Calculated properties

BiMg2N in R-3m, #166
functional: DFT-PBEsol
lowest optical phonon at the zone centre (negative if imaginary): 44.94 cm⁻¹

Mg2Pb2SnS5 in R-3m
functional: MACE-MPA-0 (machine-learned potential)
lowest optical phonon at the zone centre (negative if imaginary): 32.46 cm⁻¹

Cd3ZnS3Te in P3m1
functional: Stillinger-Weber (force field)
lowest optical phonon at the zone centre (negative if imaginary): 47.68 cm⁻¹

Al3Sc2Ge2 in C2/m, #12
functional: DFT-PBEsol
lowest optical phonon at the zone centre (negative if imaginary): 122.9 cm⁻¹

MoPt4 in I4/m
functional: PET-OMat-S (machine-learned potential)
lowest optical phonon at the zone centre (negative if imaginary): 107.4 cm⁻¹

Rh2NiAl4 in R-3m
functional: SevenNet-l3i5 (machine-learned potential)
lowest optical phonon at the zone centre (negative if imaginary): 86.41 cm⁻¹

InGaAl3Sb5 in Imm2
functional: PET-OMat-S (machine-learned potential)
lowest optical phonon at the zone centre (negative if imaginary): 39.37 cm⁻¹

Ru5NbTa2Ti2 in P4/mmm, #123
functional: DFT-PBEsol
lowest optical phonon at the zone centre (negative if imaginary): 44.37 cm⁻¹

AlInSc2N4 in P4mm, #99
functional: PET-OMat-S (machine-learned potential)
lowest optical phonon at the zone centre (negative if imaginary): -180.7 cm⁻¹

Sc2NbZn in P4/mmm
functional: SevenNet-l3i5 (machine-learned potential)
lowest optical phonon at the zone centre (negative if imaginary): 88.02 cm⁻¹

Al6Zn3La2 in P-62m, #189
functional: DFT-PBEsol
lowest optical phonon at the zone centre (negative if imaginary): 99.29 cm⁻¹

Zn2PdBa in Cmcm, #63
functional: DFT-PBEsol
lowest optical phonon at the zone centre (negative if imaginary): 47.72 cm⁻¹

Ga5N2PAs2 in R3m, #160
functional: DFT-PBEsol
lowest optical phonon at the zone centre (negative if imaginary): 45.58 cm⁻¹

SbTeSe in C2/m, #12
functional: DFT-PBEsol
lowest optical phonon at the zone centre (negative if imaginary): 42.64 cm⁻¹

Hg2CdSTe2 in Cmc21, #36
functional: PET-OMat-S (machine-learned potential)
lowest optical phonon at the zone centre (negative if imaginary): 17.77 cm⁻¹

Fr2NaAlCl6 in Fm-3m
functional: PET-MAD-S 1.6 (machine-learned potential)
lowest optical phonon at the zone centre (negative if imaginary): 44.39 cm⁻¹

InPd2Ti2 in P4/mbm, #127
functional: DFT-PBEsol
lowest optical phonon at the zone centre (negative if imaginary): 70.78 cm⁻¹

Zr8N2O in C2/m, #12
functional: MACE-MPA-0 (machine-learned potential)
lowest optical phonon at the zone centre (negative if imaginary): 52.10 cm⁻¹

ZrMo2B4 in Immm
functional: SevenNet-0 (machine-learned potential)
lowest optical phonon at the zone centre (negative if imaginary): 105.8 cm⁻¹

In3BiS6 in P21/m, #11
functional: PET-OMat-S+D3(BJ) (machine-learned potential)
lowest optical phonon at the zone centre (negative if imaginary): 30.90 cm⁻¹

FeSrO2Cl in C2/m, #12
functional: CHGNet 0.3.0 (machine-learned potential)
remark: not the ground state
lowest optical phonon at the zone centre (negative if imaginary): 60.55 cm⁻¹

AlZn2NO2 in Cmc21, #36
functional: MACE-MPA-0 (machine-learned potential)
lowest optical phonon at the zone centre (negative if imaginary): 106.1 cm⁻¹

NiCa2C2 in P-3m1, #164
functional: DFT-r2SCAN
lowest optical phonon at the zone centre (negative if imaginary): 46.20 cm⁻¹

SrRbSb in P4/nmm, #129
functional: PET-OMat-S+D3(BJ) (machine-learned potential)
lowest optical phonon at the zone centre (negative if imaginary): 37.05 cm⁻¹